Formula; System; Theory; Remark; Core-electron binding energy shift ΔCEBE of In 3d from the In mean in the defect-free film [eV]
amorphous InGaZnO4 (a-InGaZnO4); "In atom (with a share of the trapped electrons; neighbours O at 2.01, 2.17 and 2.22 Å; nearest metal In at 2.81 Å; 2.04 Å from the defect) at an O vacancy (charge 0; the missing O was bonded to 3 In and 1 Zn; nearest metals In at 1.5 Å, In at 2.0 Å, In at 2.4 Å, Zn at 2.5 Å and Zn at 3.1 Å)"; HSE06 ΔSCF on r²SCAN geometries; "not checked against measurements; a learned potential made the glass"; -0.49